DFT results

When YHfNbO₆ (Pc, #7) is calculated with r2SCAN meta-GGA, the total magnetic moment per atom is 0.0 Bohr magnetons per atom.

When MgBe4SiP2 (R-3m) is calculated with r2SCAN meta-GGA, the V/N is 14 Å³ per atom.